DFT results

formula & symmetry & system & theory & remark & result \\
\hline
4H-SiC & P63mc & interstitial N, in its lowest form at each charge & DD-r2SCAN & not checked against measurements & relaxation volume (charge -1, Fermi level at the valence band top) 10.7 Å³; relaxation volume (charge -1, Fermi level at the conduction band bottom) 10.2 Å³; slope of the formation energy with tensile biaxial strain in the (001) plane (charge -1, Fermi level at the valence band top) -373 meV/%; slope of the formation energy with tensile strain under uniaxial stress along [100] (charge -1, Fermi level at the valence band top, minimum over orientations) -227 meV/%; slope of the formation energy with tensile strain under uniaxial stress along [100] (charge -1, Fermi level at the valence band top, maximum over orientations) 8 meV/% \\
CaF2 & Fm-3m & Cu on Ca's site next to a vacancy of Ca, in the lowest form on its migration path & r2SCAN meta-GGA & a rival form or path lies close; an unsure charge correction; not checked against measurements & relaxation volume (charge -2, Fermi level at the valence band top) 11.5 Å³; relaxation volume (charge -2, Fermi level at the conduction band bottom) -10.0 Å³ \\